Calculated properties

Experimentally, TaSi2 (P6222) has a formation enthalpy of -0.412 eV/atom (hexagonal, 298 K). At the r²SCAN level, C40 tantalum disilicide (No. 180) shows an enthalpy of formation of -0.46 eV/atom.

According to r²SCAN, Rb₃MnH₅ (No. 140) has an enthalpy of formation of -0.24 eV/atom.

At the r2SCAN+rVV10 level, NaTl2SbTe4 (I-42m) shows an enthalpy of formation of -0.36 eV/atom.

At the HSEsol level, Cs₃Sb₇ (No. 160) shows an enthalpy of formation of -0.26 eV/atom.

At the r²SCAN level, Sr₃Mg₃W₂O₁₂ (No. 230) shows an enthalpy of formation of -2.91 eV/atom.

At the r²SCAN level, K₂VH₇ (No. 156) (no spin) shows an enthalpy of formation of -0.04 eV/atom.

At the r²SCAN level, RhAcN (No. 123) shows an enthalpy of formation of -0.91 eV/atom.

At the r2SCAN+rVV10 level, Pb₂HgF₆ (No. 190) shows an enthalpy of formation of -2.28 eV/atom.

At the HSE06 level, Al₄HfO₈ (No. 12) shows an enthalpy of formation of -3.21 eV/atom.

According to r2SCAN+rVV10, CsV₂HS₂ (No. 63) has an enthalpy of formation of -0.68 eV/atom.

At the r²SCAN level, YMg₂Rh₃ (No. 164) shows an enthalpy of formation of -0.63 eV/atom.

According to r²SCAN, ordered SmMg₁.₅Cd₀.₅ (No. 123) has an enthalpy of formation of -0.16 eV/atom.